Calculated properties

La4Ru12Rh3SbAs48 [R-3, rhombohedral]; DFT (r2SCAN); D_calc: 7.56 g/cm3; formation energy ΔE_cp relative to the most competing phases: 35 meV per atom; cohesive energy: 4.19 eV/atom; density of states at the Fermi level: 0.10 per eV per atom
BeAl15Hf7O36(AsO4) [P1, triclinic]; r²SCAN0; D_calc: 5.67 g/cm3; formation energy ΔE_cp relative to the most competing phases: 123 meV per atom